DFT results

| Crystal | Symmetry | System | Theory | Result |
|---|---|---|---|---|
| Sr₂ZnPBi | Cmc2₁ | - | r²SCAN+D3(BJ)-ATM | E_f -0.97 eV atom⁻¹ |
| Rb₂SbF₅ (001) | Cmcm | 10.2 Å thick film | HSE06 | electron affinity (EA) 1.32 eV |
| Sn3SbBi3 | P-1 | - | PET-OMat-S (machine-learned potential) | G_VRH 14.76 GPa; polycrystalline Young's modulus (Hill) 39.70 GPa; isotropic Poisson ratio (VRH) 0.345 |
| CdSn₃Te₄ | P4/mmm | - | HISS | N(E) within ~0.2 eV of EF 0.081 states/eV per atom |
| TiSb₃P | Pm | - | vdW-DF-cx | calculated VBM–CBM gap 0.00 eV |
| LiCaBi | Pnma | (100) surface, 15.4 Å film | vdW-DF-C09 | IP 3.04 eV |
| La₈PtPd₅ | I4̄ | neutral Pd vacancy (site 1 of 2), 28 atoms per supercell | PBEsol | N(E) within ~0.4 eV of EF 1.016 states/eV per atom |
| In₂Ga₂AlAs₅ | I4̄m2 | neutral As-on-In antisite defect, 30-atom simulation cell, with respect to the elemental phases | PET-OMat-S (machine-learned potential) | defect formation enthalpy ΔHf 1.48 eV |